DFT results

## clean Ta(110) surface, Cl atom (bonded to 3 Ta of the surface; one of 2 alike) of reacted BCl3 (split into BCl (on Ta) and 2 × Cl (on Ta)), at a coverage of 0.81/nm²
RPBE ΔSCF on r2SCAN+rVV10 geometries results
remark: its lab check passed, but had no case like this; other products may be lower
Cl 2p3/2 core-level binding energy (CLBE, Fermi-level reference, aligned to one measured peak): 199.65 eV

## elementary step Ni(CH₂CHCH)* → Ni* + CH₂CHCH* on the Al-terminated NiAl(100) slab
rev-vdW-DF2 results
remark: this method missed its lab check
forward activation barrier from the adsorbed reactant: 0.45 eV

## alpha-Al2O3 [R-3c], C on Al's site next to a vacancy of Al, charge +1, spin 3/2, about C1 symmetry, nucleus: O with 4 Al at 1.87 to 2.01 Å, 10.32 Å from the atom with the most spin
DD-PBE0 on HSE06 geometries results
remark: a state with opposed spins is lower; the ground state is unsure
isotropic ¹⁷O hyperfine constant A_iso: -9.53 MHz
¹⁷O anisotropic hfi parameter (A∥ − a)/2: -7.02 MHz
¹⁷O C_Q: 3.12 MHz
Voronoi spin population of the atom: 0.117 electrons

## ordered Hf₀.₅Zr₀.₅O₂ [Pc], (N_O + La_Zr) complex, alloy with ordered site occupancies, energetically preferred defect structure taken separately for each charge
hybrid DFT (HSE06) results
remark: the supercell may bias an open shell's anisotropy; not checked against measurements
lowest principal value of the elastic dipole tensor for q = +1, E_F = E_VBM (positive = expansive): 18.5 eV
middle principal elastic dipole moment at charge +1, Fermi level at VBM (sign convention: positive expands the crystal): 22.0 eV
largest elastic dipole eigenvalue at charge +1, Fermi energy at the valence-band maximum (positive if the lattice expands): 30.4 eV

## migration of N interstitials along the (113) twin boundary in TiSi₂ with the C54 structure, axes labelled shortest to longest as a, b, c
DFT-PBEsol results
remark: not checked against measurements
segregation energy relative to the same defect in bulk TiSi₂ (negative = favourable): -1.98 eV

## O-for-N substitution at an N dangling-bond site back-bonded to two Si, near the Si₃N₄/Si(001) interface, 0.4 angstroms inside the Si₃N₄ (amorphous) from interface 1
DFT (r2SCAN) results
remark: one site in one model; the defect moves or rebonds away from this site; not checked against measurements
ΔE_pass vs. O₂ and N₂ molecules, Fermi level at the Si midgap (exothermic < 0): -3.52 eV

## SiH₂Cl₂(ads) → SiH₂Cl(ads) + Cl(ads) on Si-terminated IrSi(011), axes b < a < c, at an F precoverage of 5.1 nm⁻², periodic surface cell of 1.57 square nanometres
r2SCAN+rVV10//rev-vdW-DF2 results
remark: not checked against measurements; it may split as it lands
ΔE_rxn (species adsorbed separately): -0.46 eV

## hydroxylated m-HfO₂(1̄11) surface (OH coverage: 2.3 nm⁻² terminal, 2.3 nm⁻² bridging), band of the antisymmetric Hf-O stretch of O bonded to three Hf (mixed with the skeletal bend at Hf bonded to seven O; antisymmetric Hf-O stretch of O bonded to two Hf; one mode per cell) at the reacting site before the step (O)2HfCl2* + H2O → (O)2HfCl(OH)* + HCl (earlier: HfCl4 binds at O-H and loses Cl as HCl, then the grafted group loses Cl as HCl to another O-H), slab model with a cell area of 1.3 nm²
DFT-PBEsol results
remark: such values missed their lab check in r2SCAN+rVV10; less sure, as it couples to atoms that were held
harmonic normal-mode frequency: 608 cm⁻¹